Simulation summary

hexagonal MoReS4 [P-6m2] by rev-vdW-DF2 -> density of states within about 0.2 eV of the Fermi energy 0.612 states/eV per atom
Sc3Al5N8 [Cm], on the lattice of Ga3Al5N8 by GGA-PBEsol -> electron effective mass 1.00 m_0